DFT results

Σ5(310) Co bicrystal with B and W at the boundary by PBE -> boundary energy σ<sub>GB</sub> -0.621 J/m², interfacial separation energy 4.97 J/m², segregation energy of the least favorably bound solute -0.783 eV, excess free volume per unit boundary area 1.01 Å
SiC: 4H-SiC with 3 C and 1 O added, and 2 Si removed, structure 603d1a by r²SCAN -> energy relative to the starting structure -1.84 eV
B2 TaRu (211) surface (Pm-3m) by PBE -> electron work function 4.22 eV
CuInSe2, doped with 10^18.5 cm⁻³ Zn, grown at 550 °C with anion share 1 and copper share 1 by VASP (PBEsol) -> log10 hole carrier concentration (cm-3) 20.83, acceptor energy level 0.0386 eV, supersaturation in energy terms -0.498 eV
Er1 Fe4 Ge2 (Pnnm) by r²SCAN -> volume per atom 14.8 Å3/atom
Mo2 Y1 (100) surface (Fd-3m) by PBE -> surface energy per unit area 2.04 J/m²
K1 P3 Zn4 (R-3m) by the study of doping limits (r2SCAN+rVV10, against HSE06's band edges) -> p-type Fermi-level pinning energy above the valence-band maximum -0.48 eV, n-type pinning energy below the CBM 0.36 eV
O8 Pb1 Si2 Zr1 (Pmma) by r²SCAN -> volume per atom 11.3 Å3/atom
face-centered cubic Ag (331) surface by r²SCAN -> surface energy per unit area 1.04 J/m² [lab value: Ag (Fm-3m): mean surface energy 1.14 J/m² (crystal-vapour)]
ZrO2: monoclinic ZrO2 with 1 Nb added, and 2 O and 1 Zr removed, in charge state +2, structure 6c306d by our DFT code (PBEsol) -> energy relative to the starting structure -0.48 eV
K3 O14 V5 (P31m) by r²SCAN -> total magnetic moment per atom 0.00 μB per atom
wurtzite ZnO (P63mc) by HSE06 -> theoretical band gap 2.55 eV [lab value: band gap 3.2 eV (bulk)]
CaF2-type PtIn<sub>2</sub> by PBE -> calculated density 10.38 g/cc, energy relative to competing phases -36 meV per atom, cohesive energy E<sub>c</sub> 3.86 eV/atom, density of states at the Fermi level 0.41 per eV per atom [lab value: density 10.94 g/cm³ (damiaoite)]
H1 In1 O5 S1 (Cc) by HSE06 -> theoretical direct gap E<sub>g</sub>^dir 5.67 eV
ThHfAsTe2 (Cmcm) by r²SCAN -> calculated density 8.87 g/cc, energy relative to competing phases 161 meV per atom, cohesive energy E<sub>c</sub> 5.09 eV/atom, density of states at the Fermi level 0.36 per eV per atom
Mo6 S8 Sc1 (P-1) by r²SCAN -> volume per atom 19.3 Å3/atom